With evGW0@r2SCAN, we obtain for WMo₃Se₈ (P6̄m2, hexagonal) (under biaxial strain of -1% in the (0001) plane) a calculated E_g^dir of 2.163 eV.
With MS-PBEl, we obtain for PbSnZnS₃ (I4mm, tetragonal) a calculated E_g^dir of 1.166 eV.
With HSE06, we obtain for Ag₄WO₅ (I4/m, tetragonal) (under biaxial strain of -2% in the (001) plane) a calculated E_g^dir of 0.644 eV.
Calculations on C₂H₃N (P2₁/c, monoclinic) (under 6 GPa pressure) with vdW-DF2 yield a calculated E_g^dir of 6.097 eV.
Calculations on MgHgZnS3 (P3m1) with WC yield a calculated E_g^dir of 0.809 eV.
Calculations on GaAl₃B₂N₆ (P3m1, trigonal) (under 10 GPa pressure) with WC yield a calculated E_g^dir of 4.044 eV.
With HSE06, we obtain for SrSiNbVO₈ (P3, trigonal) a calculated E_g^dir of 4.633 eV.
With optB86b-vdW, we obtain for RbK₄AuAs₂ (R3̄m, rhombohedral) a calculated E_g^dir of 0.962 eV.
Calculations on BiAsSe₃ (P2₁/m, monoclinic) with HSE06 yield a calculated E_g^dir of 1.180 eV and a harmonic average of the effective mass of holes over crystal directions of 0.433 m_0.
With WC, we obtain for ZnAl2O4 spinel (Fd-3m) (-1% uniaxial strain along [110]) a calculated E_g^dir of 3.971 eV.
Calculations on C₅H₆N₂O₅ (P1̄, triclinic) (under 2 GPa pressure) with HSE06+D3(BJ) yield a calculated E_g^dir of 3.722 eV and a harmonic average of the effective mass of holes over crystal directions of 1.905 m_0.
Calculations on C4H3N3 (Pc) (at 3 GPa) with HSE06+D3(BJ) yield a calculated E_g^dir of 5.510 eV.
With r2SCAN, we obtain for SrPdH₆ (R3̄m, rhombohedral) a calculated E_g^dir of 2.917 eV.
Calculations on Ta₂SnO₆ (C2/c, monoclinic) (under biaxial strain of -4.5% in the (010) plane) with r2SCAN yield a calculated E_g^dir of 2.183 eV.
Calculations on InSbS₂ (R3m, rhombohedral) (under biaxial strain of +1.5% in the (0001) plane) with r2SCAN50 yield a calculated E_g^dir of 2.154 eV.
With HSE06+D3(BJ), we obtain for C₈H₆F₃NO (P1̄, triclinic) (under 4.5 GPa pressure) a calculated E_g^dir of 4.137 eV.
Calculations on CaTiCl₆ (R3̄, rhombohedral) with LC-ωPBE yield a calculated E_g^dir of 8.552 eV and a median photon energy of the optical transitions of 14.81 eV.
With HSE06, we obtain for YS₂ (C2/m, monoclinic) a calculated E_g^dir of 3.150 eV, a G_H of 32.89 GPa, a Young's modulus (Voigt–Reuss–Hill average) of 86.14 GPa, a Poisson's ratio (Voigt–Reuss–Hill average) of 0.310, an aggregate compressional wave velocity V_P of 5.671 km/s and a polycrystalline transverse sound velocity of 2.977 km/s.
Calculations on Hg3SSe2 (P3m1) (+2% uniaxial strain along [0001], other dimensions held) with CAM-B3LYP yield a calculated E_g^dir of 2.153 eV.
Calculations on Bi2Si2O7 (C2/m) (-0.5% biaxial strain in the (001) plane) with LDA yield a calculated E_g^dir of 2.397 eV.
Calculations on wolframite-type ScTaO₄ (P2/c, monoclinic) with SOGGA yield a calculated E_g^dir of 4.078 eV.
Calculations on In₃AlAs₂Sb₂ (Amm2, orthorhombic) with N12-SX yield a calculated E_g^dir of 0.511 eV.
Calculations on Cd₂ZnSSe₂ (Cmc2₁, orthorhombic) (uniaxial strain ε = -2.4% along [100]) with r2SCAN50 yield a calculated E_g^dir of 4.424 eV.
With HSE06+D3(BJ), we obtain for Hf₂S₃Te (C2/m, monoclinic) (uniaxial strain ε = +1% along [010]) a calculated E_g^dir of 0.769 eV.